formula  space group  case  method  remark  result
Si0.5Ge0.5(100)-(2×1) with the dangling bond of every dimer atom saturated by one H  -  C atom (in C3H7O; bonded to 3 H and C; one of 2 alike) of reacted acetone (turned into C3H7O (with H from the slab, on Si)), coverage 0.82 per nm²  HSE06 ΔSCF on r2SCAN+rVV10 geometries  not checked against measurements; one random arrangement of the alloy; other products may be lower  core-level C 1s binding-energy shift (relative to C bonded to 3 H and C in gaseous acetone) -1.80 eV
isolated Cu atom on bare Si(100) with tilted surface dimers in p(2×2) order  -  unreacted with the surface  DFT (PBEsol)  the same calculation in r2SCAN+rVV10 missed its lab check  adsorption energy relative to the isolated gas-phase atom (positive = exothermic) 3.31 eV
perovskite SrTiO3 with 4 Hf for Ti in 8 formula units  -  one quasi-random cell, stress-free, space group Cc, pseudocubic axes a ≤ b ≤ c  DFT (PBEsol)  not checked against measurements; omits the quantum motion that keeps real SrTiO3 non-polar; includes local shifts around the defects  site-averaged Ti polar displacement δa 0.053 Å; mean Ti polar displacement ⟨ub⟩ 0.077 Å; polar displacement parallel to c averaged over titanium sites 0.077 Å
alpha-quartz SiO2  P3221  interstitial Si, charge +2, C1 symmetry, atom: the defect's Si, with 2 O as neighbours  r2SCAN meta-GGA  further local modes may be missing  maximum eigenvalue of the atom's 3×3 on-site Hessian block (all other atoms frozen) 33.7 eV/Å²; on-site force constant along the intermediate principal axis (all other atoms fixed) 11.1 eV/Å²; minimum principal value of the onsite force-constant tensor Φii (all other atoms clamped) 2.82 eV/Å²
NH2/NH-terminated amorphous Si3N4 (4.3 NH2/nm², 4.3 NH/nm²)  -  reaction Ta(NtBu)(NMe2)3 → TaC10H27N4* (in which the surface's N-Si bond parts; Ta(NtBu)(NMe2)3 = (tert-butylimido)tris(dimethylamido)tantalum), 1.16 nm² cell, gas at 10 Pa  transition-state theory on rev-vdW-DF2//r2SCAN+rVV10  this method missed its lab check on sticking probabilities; crowded by its periodic images; its edge-sharing tetrahedra may be unusually reactive; one patch of a glass that a learned potential made; the slab has a lower form; with estimated vibrations  decadic logarithm of the rate coefficient in s⁻¹ for reaction out of the adsorbed state at 250 °C -0.5
a-In-Ga-O (cation ratio In:Ga = 3:1)  -  O atom (bonded to 2 In and 1 Ga; 3.13 Å from the defect) at an O vacancy (charge +2; the missing O was bonded to 2 In and 1 Ga; nearest metals In at 2.1 Å, Ga at 2.4 Å, In at 2.8 Å, In at 3.1 Å and In at 3.5 Å)  LAK on r2SCAN geometries  such values missed their lab check; a learned potential made the glass; includes a lasting rearrangement of the glass  ¹⁷O quadrupolar coupling constant C_Q 4.16 MHz
ZnMe2 adsorbed on bare α-Al2O3(0001)  -  coverage 0.73 per nm², reacted: split into ZnCH3 (on O) and CH3 (on Al), 1 Zn-C bond opened  rev-vdW-DF2//r2SCAN+rVV10  not checked against measurements; other products may be lower  adsorption energy of the reacted state relative to the gas-phase molecule (negative if exothermic) -1.77 eV
amorphous phase of In-Ga-Zn-O with 1:1:4 cation stoichiometry  -  interstitial H (charge 0; as H on metal; nearest metals Zn at 1.7 Å, Zn at 1.7 Å, Zn at 3.3 Å, Ga at 3.4 Å and In at 3.5 Å)  HSE06 on r2SCAN geometries  not checked against measurements; a learned potential made the glass; the structure isn't a minimum in HSE06; this form is never the stable one in HSE06  standard deviation of the full EPR spectrum due to In, Ga and H hyperfine splittings 13.7 mT; standard deviation of the complete electron paramagnetic resonance line shape from hyperfine coupling to all indium, gallium and hydrogen nuclei but the single largest contributor 8.6 mT; participation ratio (PR) of the spin density as a fraction of a roughly 160-atom cell 0.050
free pair of neutral sodium and manganese atoms  -  lowest electronic state found, relative to the separate atoms  scalar-relativistic ωB97M-V  not checked against measurements  pair interaction energy at an interatomic distance of 1 Å 55.90 eV; pair interaction energy at an interatomic distance of 1.1 Å 36.58 eV; pair interaction energy at an interatomic distance of 1.2 Å 24.31 eV; pair interaction energy at an interatomic distance of 1.3 Å 16.47 eV; pair interaction energy at an interatomic distance of 1.4 Å 11.36 eV; pair interaction energy at an interatomic distance of 1.5 Å 8.021 eV
the gas-phase ion-pair formation e⁻ + InMe(SiMe3) → In(SiMe3)⁺ + CH3⁻ + e⁻  -  -  ωB97M-V//ωB97X-D3(BJ)  not checked against measurements  thermochemical threshold at 0 K 7.74 eV
bixbyite yttrium sesquioxide  -  oxygen self-interstitial, charge +1, spin 1/2, about C1 symmetry, nucleus: O with 1 O at 1.32 Å and 3 Y at 2.31 to 2.60 Å, 1.32 Å from the atom with the most spin  DD-PBE0 on HSE06 geometries  -  a_iso(¹⁷O) -33.1 MHz; b(¹⁷O) in A∥ = a + 2b -70.0 MHz; ∫(ρ↑ − ρ↓) dV over the atom's Voronoi cell 0.389 electrons
F-adsorbed hcp Ru(0001) surface with one F adatom per surface cell  -  101 Å² surface cell  PBEsol + Boltzmann transport  the same calculation in r2SCAN missed its lab check  diffuse scattering fraction 1 - p (0 for specular scattering) 0.150; excess resistivity × film thickness per surface, thick-film limit 1.08 μΩ cm nm; σd (diffuse scattering, per defect) 11.8 Å²; Δ(ρd) at 1 defect/nm², relative to the clean surface 0.84 μΩ cm nm
hafnium zirconate  Pc  carbon-on-oxygen substitution paired with a carbon-on-oxygen substitution, polar orthorhombic phase, Hf and Zr in alternate (001) planes, charge 0, at a 4-fold site of O, C1 symmetry, local vibrational mode: the only one, mainly a stretch of C-C  HSE06 at r2SCAN's lattice  its lab check passed, but had no case like this  ν_harm 1437 cm⁻¹
amorphous HfO2 with 6.7 OH/nm²  -  reaction O-H* + hexyne → O-(hexyne·H)* (hexyne = 3-hexyne), 1.19 nm² cell, gas at 10 Pa  transition-state theory on ωB97M-V//r2SCAN+rVV10  r2SCAN+rVV10 missed its lab check on sticking probabilities; a lower path may exist; one patch of a glass that a learned potential made  Arrhenius activation energy for reaction from the adsorbed state (250 °C) 1.93 eV; decadic logarithm of the rate coefficient in s⁻¹ for reaction out of the adsorbed state at 250 °C -7.8; base-10 logarithm of the reverse rate coefficient in s⁻¹ at 250 °C -13.4; log10 of the reaction probability at 250 °C -15.8
reaction Mo((CH3)3CNH)((CH3)3CN)(NH2)* → Mo((CH3)3CNH2)((CH3)3CN)(NH)* on Mo/N-terminated β-Mo2N(001)  -  -  optB88-vdW//rev-vdW-DF2  this method puts whole depositions too far uphill; the program warned about an electronic state  ΔE of reaction with adsorbates at infinite separation 0.74 eV
(0001) facet of a graphite crystal  -  one impact of a neutral 5 eV Ar atom, incident at 60° from the normal, on a line that passes 1.80 Å from C at the top and 0.95 Å from C at the top, slab at 0 K  r2SCAN molecular dynamics  one trajectory, not a mean  peak depth of the impinging Ar relative to the slab's highest atom (negative on the vacuum side) -2.26 Å; projectile–C distance of closest approach 2.52 Å
a-InGaZnO4 at a low density of 5.24 g/cm³  -  O atom (neighbours In at 2.05 Å (which has 5 O), Zn at 2.06 Å (4 O), Zn at 2.06 Å (4 O), Zn at 2.09 Å (4 O)), defect-free, quenched sample 4, 1 eV broadening, energy scale calibrated to ZnO's measured peak  r2SCAN with a full core hole  such values missed their lab check; a learned potential made the glass  rising-edge energy at 0.25 Mb in the O K-edge absorption spectrum 531.10 eV; O K-edge XAS intensity-weighted average energy (IWAE, 528–548 eV) 538.19 eV; E_peak (O K-edge XAS, peak 1 of 2) 534.5 eV; O K-edge photoabsorption peak location (no. 2 of 2) 536.8 eV
2×1 reconstruction of the clean Si(001) surface  -  reaction Si2H6(g) → Si2H5* + H* (dissociative adsorption; Si2H5 goes to the P atom and H to the Si atom) at the two atoms of one dimer (bare Si and bare P), 2.36 nm² cell  RPBE//r2SCAN+rVV10  not checked against measurements  ΔE_ads before reaction (negative if bound) 0.12 eV; reaction energy relative to the separated reactants -0.86 eV
copper  Fm-3m  Mo-N pair (Mo on Cu's site and interstitial N), 108-site supercell  RPBE on rescaled r2SCAN geometries  not checked against measurements; only an order of magnitude, with no vibrational entropy  log₁₀ Keq for the pairing reaction X + Y ⇌ XY at 100 °C (dilute limit, concentrations normalized per host atom) 19.8; log₁₀ Keq for the pairing reaction X + Y ⇌ XY at 400 °C (dilute limit, concentrations normalized per host atom) 11.3
gallium mononitride  -  gallium vacancy paired with a fluorine interstitial defect, charge +1, spin 3/2, about C3v symmetry, nucleus: Ga with 4 N at 1.94 to 1.96 Å, 4.71 Å from the atom with the most spin, mean of 6 alike  r2SCAN on HSE06 geometries  a state with opposed spins is lower; the ground state is unsure  CQ(⁶⁹Ga) 2.33 MHz; ∫(ρ↑ − ρ↓) dV over the atom's Voronoi cell 0.004 electrons
wz-GaN with Ge and compensating vacancies on 18.8% and 6.25% of the cation lattice sites, respectively  -  stress-free, one quasi-random Ga36Ge9N48 cell  DFT-LDA  the same calculation in r2SCAN+rVV10 missed its lab check  ion-clamped dielectric constant perpendicular to c 5.66; ε∞,∥ 5.81
dissociation of adsorbed MoCl5 into adsorbed MoCl4 and Cl on O-precovered Mo(110) (6.2 O atoms per nm²)  -  1.12 nm² cell  r2SCAN+rVV10//rev-vdW-DF2  the same calculation in rev-vdW-DF2 missed its lab check on clean surfaces' barriers; the saddle has no imaginary mode on a rigid slab; the layer rearranges into a higher form than its reference, and a lower one may exist; the clean surface's value is doubtful  change in transition-state energy from the clean surface, with both energies relative to the gas 1.05 eV
Pca2_1 Hf0.5Zr0.5O2:(Y,Ge) with 6.25% Y and 3.12% Ge on the cation sublattice and 1.56% charge-compensating V_O on the O sublattice  -  stress-free, one quasi-random Zr15Hf14Y2GeO63 cell, uniform polarization reversal with oxygen crossing the cation planes, through Pbcm  r2SCAN+rVV10  not checked against measurements  activation barrier for ferroelectric switching 140.7 meV per formula unit; energy of the switched state referenced to the as-built state, dopants staying on the same sites 9.1 meV per formula unit; Ps along c (ΔP/2) 69.6 μC/cm2
defect of charge +2 consisting of holes self-trapped as a peroxide in an amorphous oxide of indium, gallium and zinc in the atomic ratio 3:2:1  -  on atoms within a few Å of an O site at the top of the valence band, originally bonded to Zn at 1.89 Å, Zn at 1.95 Å, In at 2.00 Å  HISS  a learned potential made the glass; not checked against measurements, and a related check on crystals missed; a single hole may be bound too weakly; one site in one model; a lower form of another sort isn't counted  correlation energy U -1.14 eV